Computed values

crystal & space group & functional & remark & highest Γ-point phonon frequency [cm^-1] \\
\hline
SrSiV$_2$O$_8$ & P$\bar{3}$, #147 & r2SCAN & without LO-TO splitting & 1034 \\
Pt$_7$ZrSi$_2$ & I4/mmm, #139 & MACE-MPA-0 (machine-learned potential) & without LO-TO splitting & 376 \\
GaCa$_2$GeAs & P2$_1$/m, #11 & PET-OMAD-S (machine-learned potential) & without LO-TO splitting & 284 \\
Tl$_3$SeF & P2$_1$/m, #11 & PET-MAD-S 1.6 (machine-learned potential) & without LO-TO splitting & 237 \\
Al$_3$FeZr$_3$Si$_2$ & P$\bar{6}$2m, #189 & PET-OMat-S (machine-learned potential) & without LO-TO splitting & 359 \\
SnCuCa & P$\bar{6}$2m, #189 & PBEsol & without LO-TO splitting & 203 \\
BiScTe$_3$ & R3m, #160 & rVV10 & without LO-TO splitting & 215 \\
IrTiSc & Pnma, #62 & MACE-MPA-0 (machine-learned potential) & without LO-TO splitting & 241 \\
CrMoCN & P-3m1 & PBEsol & without LO-TO splitting & 734 \\
AlY$_8$ & I4/mmm, #139 & PET-OMAD-S (machine-learned potential) & without LO-TO splitting & 190 \\
Ni$_3$Rh & Pmmn, #59 & PET-OMat-S (machine-learned potential) & without LO-TO splitting & 270 \\
YVGe & P4/nmm & PBEsol & without LO-TO splitting & 288 \\